First-principles data

Crystal & Case & Method & Remark & Log10 of the Eyring rate per bond in s⁻¹ (80 °C, in pure water) & Log10 of the Eyring rate per bond in s⁻¹ (160 °C, in pure water) \\
\hline
Si-O bond-breaking step in wet etching of SiO$_2$ (modeled by the Si(OSiH$_3$)(OH)$_2$-OSiH$_3$ cluster) by liquid water & 1 extra explicit H2O, pure water, associative mechanism & LC-ωPBE-D3(BJ)/SMD//B3LYP-D4 & this method missed its lab check; the change with temperature is unreliable & -5.1 & -3.5 \\